{"compound": "α-cristobalite SiO2(101) with 4.9 single silanols per nm²", "system": "surface O atom (bonded to H and Si, and to Al of the adsorbate; donating an H bond to Cl; level with the adsorbate-free surface's top heavy atom) beside the adsorbed product of the step Al-O-H* + HfCl4 → Al-O-HfCl3* + HCl (earlier: AlMe3 monomer binds at O-H and loses Me as CH4, then H2O replaces the grafted group's Me with OH, releasing CH4 (twice)), coverage 0.61 per nm²", "method": "r2SCAN on r2SCAN+rVV10 geometries", "remark": "the product may have lower forms", "ground-state QTAIM charge of O [e]": -1.55, "q_Bader(O) with the core hole (hole charge included) [e]": -0.91}
{"compound": "ZnInGaO4", "space_group": "R3m", "system": "Y on Zn's site", "method": "r2SCAN with HSE06 band edges + a hydrogenic model with r2SCAN's band mass", "remark": "the host's gap may be too narrow; this method missed its lab check", "(+/0) level relative to the valence band maximum [eV]": 3.00, "(+/0) level's depth below the conduction band minimum [eV]": 0.03}